Computed values

r2SCAN meta-GGA gives ZnNi5 in P-62m, hexagonal a Ni–Ni nearest-neighbor distance of 2.45 Å and a Ni–Zn nearest-neighbor distance of 2.48 Å.
r2SCAN meta-GGA gives ZrMgY in Pmmn, orthorhombic a per-atom electron population of the occupied Y(4d) states of 2.4, a mean energy of the filled yttrium 4d states measured from the Fermi level of -1.28 eV, a per-atom electron population of the occupied Zr(4d) states of 3.1 and a mean energy of the filled zirconium 4d states measured from the Fermi level of -1.18 eV.